Simulation summary

| Crystal | Space group | Method | Remark | Excess enthalpy over a mechanical mixture of P213 IrAsTe and P213 IrAsSe [meV per atom] |
|---|---|---|---|---|
| Ir4As4TeSe3 | R3 | LDA | doubtful: it includes the strain energy of another functional's geometry | 21.51 |